Calculated properties

| Formula | System | Method | Remark | Static relative permittivity εr normal to c at constant strain | Static dielectric constant along c at fixed strain |
|---|---|---|---|---|---|
| wurtzite-type AlN with gadolinium substituted on 33.3% of the cation sites | zero external stress, random alloy modelled by one Al32Gd16N48 SQS | HSE06 | - | 10.58 | 13.84 |
| wurtzite-type AlN with antimony substituted on 33.3% of the cation sites | zero external stress, random alloy modelled by one Al32Sb16N48 SQS | PBEsol | the gap is narrow, which makes responses unsure; linear only in small fields | 34.00 | 33.10 |
| wurtzite AlN with Y on 50% of the cation sites | stress-free, one quasi-random Al24Y24N48 cell | LDA | - | 11.79 | 16.95 |
| wurtzite GaN with 12.5% Zn and 12.5% Zr on the cation sublattice | zero external stress, random alloy modelled by one Ga36Zn6Zr6N48 SQS | HSE06 | not checked against measurements | 10.49 | 14.32 |
| layer-ordered wurtzite AlN with Sc on 50% of cation sites, all in every second (0001) cation layer | fully relaxed Al24Sc24N48 supercell | HSE06 | - | 10.27 | 11.91 |
| wurtzite AlN with 8.33% Ca and 8.33% Hf on the cation sublattice | (0001) film, 0% biaxial strain, one Al40Ca4Hf4N48 SQS | PBEsol | not checked against measurements | 9.27 | 11.74 |
| wurtzite-type Al0.75Sc0.25N with yttrium substituted on 8.33% of the cation sites | (0001) film, -2% biaxial strain, one Al32Sc12Y4N48 SQS | LDA | not checked against measurements | 9.93 | 12.73 |
| wurtzite AlN with In on 4.17% of the cation sites and La on 4.17% of the cation sites | stress-free, one quasi-random Al44In2La2N48 cell | HSE06 | - | 8.63 | 10.18 |
| w-Ga0.75Sc0.25N with mutually compensating cation and nitrogen vacancies (2.08% and 2.08% of the respective sublattices) | zero external stress, random alloy modelled by one Ga35Sc12N47 SQS | r2SCAN+rVV10 | not checked against measurements | 10.48 | 12.71 |
| wurtzite-type GaN with boron substituted on 16.7% of the cation sites | (0001) film, +2% biaxial strain, one Ga40B8N48 SQS | LDA | not checked against measurements | 11.19 | 11.28 |
| wurtzite Al0.75Sc0.25N co-doped with Be on 8.33% of cation sites and O on 8.33% of anion sites | zero external stress, random alloy modelled by one Al32Sc12Be4N44O4 SQS | LDA | - | 9.41 | 12.78 |
| wurtzite GaN with 8.33% Ca and 8.33% Si on the cation sublattice | zero external stress, random alloy modelled by one Ga40Ca4Si4N48 SQS | HSE06 | not checked against measurements | 9.80 | 10.72 |
| wurtzite ZnO with Li on 16.7% of the cation sites and In on 16.7% of the cation sites | stress-free, one quasi-random Zn32Li8In8O48 cell | r2SCAN+rVV10 | not checked against measurements | 9.88 | 12.80 |
| wurtzite-type Al0.67Sc0.33N with boron substituted on 12.5% of the cation sites | zero external stress, random alloy modelled by one Al26Sc16B6N48 SQS | r2SCAN+rVV10 | - | 10.58 | 16.50 |
| w-ZnO with 4.17% Ti and 4.17% compensating vacancies on the cation sublattice | zero external stress, random alloy modelled by one Zn44Ti2O48 SQS | PBEsol | not checked against measurements | 9.81 | 11.30 |
| wurtzite-type GaN with indium substituted on 16.7% of the cation sites | (0001) film, +1% biaxial strain, one Ga40In8N48 SQS | r2SCAN | not checked against measurements | 10.51 | 11.45 |